Calculated properties

We ran optB88-vdW on the neutral Pt_{i} defect in Al2Pt4LaMg [R-3m] (32-atom host supercell, chemical potentials taken from the elemental phases) (remark: doubtful: it includes the strain energy of another functional's geometry) and found that its formation energy is 0.68 eV. We ran TM on a neutral Se-on-Te antisite in Cu3NbSe3Te [R3m] (32-atom cell, from the pure elements) (remark: doubtful: it includes the strain energy of another functional's geometry) and found that its formation energy is -0.32 eV. We ran HSE06 hybrid DFT on the neutral V_{Ru} defect (site 2 of 3) in ordered W0.5Mo0.5Ru2Ir [Amm2] (32-atom host supercell, chemical potentials taken from the elemental phases) (remark: doubtful: it includes the strain energy of another functional's geometry) and found that its formation energy is 3.36 eV. We ran DFT (PBEsol) on the neutral Cu_{i} defect in AlIn5As6 [R3] (24-atom host supercell, chemical potentials taken from the elemental phases) (remark: doubtful) and found that its formation energy is 1.47 eV. When the neutral Au_{Cu} defect in CuAu4 [C2/m] (supercell of 30 atoms, under gold-rich conditions) is calculated with DFT-LDA (remark: doubtful: it includes the strain energy of another functional's geometry), the formation energy is -0.03 eV. When the neutral V_{Si} defect in SnCdSiO5 [C2/c] (48-atom host supercell, chemical potentials taken from the elemental phases) is calculated with r²SCAN+rVV10, the formation energy is 13.48 eV. We ran HSE06 hybrid DFT on the neutral V_{Cs} defect in BiNa2Cs [R-3m] (32-atom host supercell, chemical potentials taken from the elemental phases) (remark: doubtful: it includes the strain energy of another functional's geometry) and found that its formation energy is 1.54 eV. When the neutral V_{Sr} defect in ordered Sr0.5Ca0.5S0.5Se0.5 [R3m] (28-atom host supercell, chemical potentials taken from the elemental phases) is calculated with r2SCAN meta-GGA, the formation energy is 7.52 eV. We ran r²SCAN+rVV10 on the neutral V_{Ir} defect in Al4NiIrRu2 [R-3m] (32-atom host supercell, chemical potentials taken from the elemental phases) (remark: doubtful: it includes the strain energy of another functional's geometry) and found that its formation energy is 3.01 eV. We ran mBEEF on the neutral V_{Ge} defect in a sheet of AlGeTe3 (40-atom host supercell, chemical potentials taken from the elemental phases) (remark: doubtful: it includes the strain energy of another functional's geometry) and found that its formation energy is 2.41 eV. We ran TM on the neutral Ba_{i} defect in SrBaGeO4 [P21/m] (28-atom host supercell, chemical potentials taken from the elemental phases) (remark: doubtful: it includes the strain energy of another functional's geometry) and found that its formation energy is 0.77 eV. We ran rMS-RPBEl on the neutral Sn_{i} defect in SnCdSe2 [P-1] (24-atom host supercell, chemical potentials taken from the elemental phases) (remark: doubtful: it includes the strain energy of another functional's geometry) and found that its formation energy is 2.40 eV. When the neutral V_{Pb} defect in PbCdRb2 [Cmcm] (32-atom host supercell, chemical potentials taken from the elemental phases) is calculated with r²SCAN+rVV10 (remark: doubtful: it includes the strain energy of another functional's geometry), the formation energy is 1.76 eV. We ran r2SCAN meta-GGA on a neutral Sn vacancy (site 1 of 2) in MgSn4Te5 [C2/m] (30-atom cell, from the pure elements) and found that its formation energy is 0.51 eV. When the neutral V_{Al} defect (site 1 of 2) in Al2Ga3ScN6 [R3] (48-atom host supercell, chemical potentials taken from the elemental phases) is calculated with HSE06 hybrid DFT (remark: doubtful: it includes the strain energy of another functional's geometry), the formation energy is 9.83 eV. We ran optB88-vdW on a neutral B interstitial in Y2Ir4GeSi3 [P-4m2] (30-atom cell, from the pure elements) (remark: doubtful: it includes the strain energy of another functional's geometry) and found that its formation energy is 1.37 eV.